1. the reaction MoOCl4* → MoOCl3* + Cl* on Mo(321) precovered with 10.8 H per nm², 1.11 nm² cell: rev-vdW-DF2 (remark: this method missed its lab check on clean surfaces' barriers) energy of the transition state relative to the gas-phase reactant -5.18 eV, energy of the transition state less that on the clean surface, both relative to the gas 1.61 eV
2. formation of cyclo[CH₂CH₂CH₂CH₂CH]* and H* from cyclo[CH₂CH₂CH₂CH₂CH₂]* on the Ir(111) facet: RPBE//rev-vdW-DF2 energy of the transition state relative to the gas-phase reactant 1.16 eV
3. H₂* dissociation to 2 H* on C₂H₅/Ru(101̄5) at a coverage of 5.9 C₂H₅/nm², periodic surface cell of 1.35 square nanometres: RPBE//rev-vdW-DF2 (remark: the barrier may be too high, as the path starts above the reactants' lowest state; counts from the reactant's rearranged layer; the top may be too high, as its layer is in a higher form than the reactant's; the search may have missed a lower arrangement of the layer) energy of the transition state relative to the gas-phase reactant 0.83 eV, energy of the transition state less that on the clean surface, both relative to the gas 1.11 eV
4. TiBr₄* dissociation to TiBr₃* + Br* over Ti-precovered (17.6 nm⁻²), Si-terminated C54-TiSi₂(111), periodic surface cell of 1.36 square nanometres: rev-vdW-DF2 (remark: this method missed its lab check on clean surfaces' barriers) energy of the transition state relative to the gas-phase reactant -5.86 eV